Simulation summary

1. IrCu2Al9 [P4/mmm, tetragonal], Zn on the Al site (Zn_Al) (site 4 of 4), 1 of 36 replaced: r²SCAN density of electronic states g(E) within roughly 0.4 eV on either side of the Fermi level 0.315 states/eV per atom
2. Ti4Ir3 [P-1, triclinic], neutral vacant Ir site (Va_Ir) (site 2 of 3), 28 atoms/cell: r²SCAN density of electronic states g(E) within roughly 0.4 eV on either side of the Fermi level 0.733 states/eV per atom
3. Nb2Pt2SeS3Te4, sheet: LDA density of electronic states g(E) within roughly 0.4 eV on either side of the Fermi level 0.485 states/eV per atom, mixing energy relative to isostructural NbPtSe2Te2 and NbPtS2Te2 sheets 1.408 meV atom⁻¹
4. BaIn6Ga2 [P4/mmm, tetragonal]: MS-B86bl (remark: doubtful) density of electronic states g(E) within roughly 0.4 eV on either side of the Fermi level 0.453 states/eV per atom
5. Heusler FeCo2Ge, Mg on the Co site (Mg_Co), Mg doping level: 12.5%: r²SCAN density of electronic states g(E) within roughly 0.4 eV on either side of the Fermi level 0.369 states/eV per atom, spin polarisation near the Fermi level -28.18 %, total magnetic moment per cell 22.87 Bohr magnetons, highest spin magnetic moment among all atomic sites 3.113 Bohr magnetons
6. Ni2Ge (dinickel germanide) [P-62m, hexagonal], neutral vacant Ge site (Va_Ge) (site 1 of 2), 27 atoms/cell: HSE12s density of electronic states g(E) within roughly 0.4 eV on either side of the Fermi level 0.390 states/eV per atom
7. Nb3Co [Pm-3n, cubic]: r²SCAN density of electronic states g(E) within roughly 0.4 eV on either side of the Fermi level 0.934 states/eV per atom
8. Ti3Ta4SiC4 [P3m1], neutral Ta-on-Ti antisite (site 3 of 3), 48-atom cell: GGA-PBEsol density of electronic states g(E) within roughly 0.4 eV on either side of the Fermi level 0.487 states/eV per atom
9. ScPdGa [P-6m2, hexagonal]: HISS density of electronic states g(E) within roughly 0.4 eV on either side of the Fermi level 0.404 states/eV per atom
10. Y2SiSe [P4/mmm, tetragonal]: HISS density of electronic states g(E) within roughly 0.4 eV on either side of the Fermi level 0.154 states/eV per atom
11. Ta3Mo5 [Im-3m, cubic]: mBEEF density of electronic states g(E) within roughly 0.4 eV on either side of the Fermi level 0.571 states/eV per atom
12. BaMg2LaCo [P4/mmm, tetragonal], neutral vacant La site (Va_La), 30 atoms/cell: GGA-PBEsol density of electronic states g(E) within roughly 0.4 eV on either side of the Fermi level 0.835 states/eV per atom